Task: estimate the r²SCAN result for La3N2Cl [#194].
Answer: resistivity times mean free path along worst axis 363 ×10⁻¹⁶ Ω m²

Task: estimate the r²SCAN result for Ti6PdGe2 [#189].
Answer: log moment slope with log volume 3.86 and hydrostatic bulk modulus 132 GPa

Q: What does r²SCAN give for Ni3Co2Te8 [#12]?
A: The net magnetic moment is 0.00 μB/atom.

Q: What does r²SCAN give for BaSnTeO6 [P312]?
A: The r2SCAN gap without the coupling is 3.52 eV.

Task: estimate the r2SCAN+U+rVV10 result for Fe2PdBr8 [C2/m].
Answer: electron mass (along b) 18 m_e and electron mass (at 18° from [101]) 30 m_e

Q: What does r2SCAN+rVV10 give for SrCoGe [#129]?
A: The largest spin moment within a sphere is 1.38 μB.

Task: estimate the r2SCAN+rVV10 result for C17H10F6N2NiOS2 [#2].
Answer: mean Bader charge (F) -0.68 e

Task: estimate the r²SCAN result for CaMg8Ag4 [#139].
Answer: states at the Fermi level 0.42 per eV per atom

Task: estimate the r²SCAN result for Hf3MnN [#63].
Answer: shear modulus 89.1 GPa, Young's modulus 219 GPa, Poisson ratio 0.23, density 12.2 g/cm³, hydrostatic bulk modulus 136 GPa and universal anisotropy index 0.15

Task: estimate the r²SCAN result for Y2PSe [#166].
Answer: interband ε2 (0.5 eV) 5.1, interband ε2 (0.75 eV) 1.6, interband ε2 (1 eV) 1.1, interband ε2 (1.25 eV) 8.2, interband ε2 (1.5 eV) 3.1 and interband ε2 (2 eV) 1.4

Task: estimate the r²SCAN result for Ca3Cu4Sn4 [#71].
Answer: mean Bader charge (Ca) 1.37 e, mean Bader charge (Cu) -0.34 e and mean Bader charge (Sn) -0.69 e

Q: What does HSE give for Ca2Ir2O7 [#227]?
A: The sizes of the largest moments within atomic spheres (Ir) is 0.79 μB.

Task: estimate the r2SCAN+rVV10 shifted to the HSE06 gap result for La2H2I3Cl [#156].
Answer: refractive index at 589 nm (across c) 2.26 and refractive index at 589 nm (along c) 2.22

Q: What does r²SCAN give for CaCu2F9 [#150]?
A: The electron density of states mass is 20 m_e, the effective density of conduction states at 300 K is 2.3e+21 per cm³, the distance to the next conduction band of its spin is 0.86 eV, the hole mass is 21 m_e, the hole density of states mass is 16 m_e and the effective density of valence states at 300 K is 1.6e+21 per cm³.

Task: estimate the r2SCAN+U shifted to the HSE06 gap result for Sr2BiCrO6 [#12].
Answer: computed onset above band gap 0.35 eV, onset of direct absorption at 10 per μm 2.76 eV, direct absorption at 589 nm 0.063 per μm and efficiency of an ideal solar cell 0.5 μm thick by direct absorption 14.2 %

Task: estimate the r²SCAN result for CaPd3Si2 [#74].
Answer: plasma frequency 3.54 eV, rms Fermi velocity 4.79 ×10⁵ m/s, resistivity times mean free path 20.1 ×10⁻¹⁶ Ω m², lowest plasma frequency 3.27 eV, highest plasma frequency 3.98 eV and resistivity times mean free path along best axis 16.5 ×10⁻¹⁶ Ω m²